{"formula": "B2 RhAl", "sg": "Pm-3m", "case": "-1% biaxial strain in the (110) plane", "xc": "r²SCAN+rVV10", "density of states within about 0.2 eV of the Fermi level [states/eV per atom]": 0.252, "mean Fermi velocity [10⁵ m/s]": 5.941, "energy relative to the unstrained cell [meV/atom]": 3.696, "mean in-plane stress, positive in tension [GPa]": -4.504}
{"formula": "WMo3N4", "sg": "P-3m1", "xc": "DFT (LDA)", "density of states within about 0.2 eV of the Fermi level [states/eV per atom]": 0.357}
{"formula": "W3Si4", "sg": "I4/mmm", "xc": "WC", "density of states within about 0.2 eV of the Fermi level [states/eV per atom]": 0.172}
{"formula": "Cr3Si-type Nb3Rh", "case": "+1.5% biaxial strain in the (001) plane", "xc": "WC", "density of states within about 0.2 eV of the Fermi level [states/eV per atom]": 0.796}
{"formula": "LaGa6", "sg": "P4/mmm", "xc": "DFT-PBEsol", "density of states within about 0.2 eV of the Fermi level [states/eV per atom]": 0.200}
{"formula": "Nb5Ni", "sg": "Cmmm", "xc": "MS-PBEl", "density of states within about 0.2 eV of the Fermi level [states/eV per atom]": 0.974}
{"formula": "IrCu5", "sg": "R32", "xc": "r²SCAN+SOC", "density of states within about 0.2 eV of the Fermi level [states/eV per atom]": 0.480}
{"formula": "Cu2GeTe3", "sg": "Imm2", "case": "-1.5% uniaxial strain along [001]", "xc": "DFT-HSE06", "density of states within about 0.2 eV of the Fermi level [states/eV per atom]": 0.067}
{"formula": "ZrNiCuAl", "sg": "F-43m", "xc": "DFT-PBEsol", "density of states within about 0.2 eV of the Fermi level [states/eV per atom]": 0.447, "mean Fermi velocity [10⁵ m/s]": 3.768, "shear modulus (Hill average) [GPa]": 51.73, "Young's modulus (Hill average) [GPa]": 139.7, "elastic constant C11 [GPa]": 206.7, "elastic constant C12 [GPa]": 129.2}
{"formula": "La2Rh3Ge", "sg": "R-3m", "xc": "LAK", "density of states within about 0.2 eV of the Fermi level [states/eV per atom]": 0.464}
{"formula": "Sc2PBi", "sg": "P63/mmc", "case": "at 1 GPa", "xc": "vdW-DF3-opt1", "density of states within about 0.2 eV of the Fermi level [states/eV per atom]": 0.621}
{"formula": "CaCu4P2", "sg": "R-3m", "case": "+1% biaxial strain in the (0001) plane, other dimensions held", "xc": "MS-B86bl", "density of states within about 0.2 eV of the Fermi level [states/eV per atom]": 0.193}
{"formula": "BaNi2Cd", "sg": "R-3m", "xc": "rMS-RPBEl", "density of states within about 0.2 eV of the Fermi level [states/eV per atom]": 0.667, "mean Fermi velocity [10⁵ m/s]": 4.572}
{"formula": "LaAgSn", "sg": "F-43m", "xc": "DFT-PBEsol", "density of states within about 0.2 eV of the Fermi level [states/eV per atom]": 0.107, "shear modulus (Hill average) [GPa]": 30.26, "Young's modulus (Hill average) [GPa]": 79.32, "elastic constant C11 [GPa]": 118.9, "elastic constant C12 [GPa]": 45.35, "elastic constant C44 [GPa]": 26.55}
{"formula": "MgZrNi2", "sg": "Fm-3m", "xc": "EV93", "density of states within about 0.2 eV of the Fermi level [states/eV per atom]": 0.745, "mean Fermi velocity [10⁵ m/s]": 4.429}
{"formula": "ScRuZn2", "sg": "I4/mmm", "xc": "rev-vdW-DF2", "density of states within about 0.2 eV of the Fermi level [states/eV per atom]": 0.371, "mean Fermi velocity [10⁵ m/s]": 5.977}
{"formula": "Sc4SiSe3", "sg": "I4/mmm", "case": "+2% uniaxial strain along [100]", "xc": "DFT-HSE06", "density of states within about 0.2 eV of the Fermi level [states/eV per atom]": 0.328, "energy relative to the unstrained cell [meV/atom]": 4.745, "uniaxial stress, positive in tension [GPa]": 3.611}
{"formula": "Ti3Al", "sg": "Pmmn", "xc": "r²SCAN+D3(BJ)+SOC", "density of states within about 0.2 eV of the Fermi level [states/eV per atom]": 0.808}
{"formula": "Ni2As", "sg": "P4/nmm", "xc": "rMS-RPBEl", "density of states within about 0.2 eV of the Fermi level [states/eV per atom]": 0.858}
{"formula": "NiZnGe", "sg": "Pmmm", "xc": "DFT-HSE06", "density of states within about 0.2 eV of the Fermi level [states/eV per atom]": 0.349, "mean Fermi velocity [10⁵ m/s]": 7.939}
{"formula": "Zn2As", "sg": "P4/nmm", "xc": "rMS-RPBEl", "density of states within about 0.2 eV of the Fermi level [states/eV per atom]": 0.320}
{"formula": "AgInTe2", "sg": "R3m", "xc": "EV93", "density of states within about 0.2 eV of the Fermi level [states/eV per atom]": 0.137}
{"formula": "Y3PdZn3Si2", "sg": "P-62m", "xc": "SCAN+rVV10", "density of states within about 0.2 eV of the Fermi level [states/eV per atom]": 0.390}
{"formula": "TiGe", "sg": "P-6m2", "case": "on the lattice of SnGe", "xc": "rev-vdW-DF2+SOC", "density of states within about 0.2 eV of the Fermi level [states/eV per atom]": 0.983, "largest spin moment on one atom [μB]": 0.538, "largest orbital moment on one atom, in size [μB]": 0.018}
{"formula": "Hf2CrAuC", "sg": "P4/mmm", "case": "at 4 GPa", "xc": "mBEEF", "density of states within about 0.2 eV of the Fermi level [states/eV per atom]": 0.524}
{"formula": "SrAu2In5", "sg": "C2/m", "xc": "HSE03", "density of states within about 0.2 eV of the Fermi level [states/eV per atom]": 0.314}
{"formula": "LaIrGaN", "sg": "P4/nmm", "xc": "HSE03", "density of states within about 0.2 eV of the Fermi level [states/eV per atom]": 0.251}
{"formula": "Ag3Sb", "sg": "Pmmn", "xc": "DFT (LDA)", "density of states within about 0.2 eV of the Fermi level [states/eV per atom]": 0.243}
{"formula": "ScZrRhCu", "sg": "F-43m", "case": "at 3 GPa", "xc": "DFT-PBEsol", "density of states within about 0.2 eV of the Fermi level [states/eV per atom]": 0.733, "mean Fermi velocity [10⁵ m/s]": 3.990}
{"formula": "Sr2Fe2OS2Cl2", "sg": "I4/mmm", "xc": "r²SCAN+rVV10", "density of states within about 0.2 eV of the Fermi level [states/eV per atom]": 0.327, "spin polarisation near the Fermi level [%]": -99.63, "largest spin moment on one atom [μB]": 3.574}
{"formula": "HfTi2NbN4", "sg": "P3m1", "xc": "HISS", "density of states within about 0.2 eV of the Fermi level [states/eV per atom]": 0.327}
{"formula": "VRh2Pt", "sg": "P4/mmm", "xc": "HSEsol", "remark": "doubtful: the average over energy may be far from the value at the Fermi level itself, and can even change the other way", "density of states within about 0.2 eV of the Fermi level [states/eV per atom]": 0.591}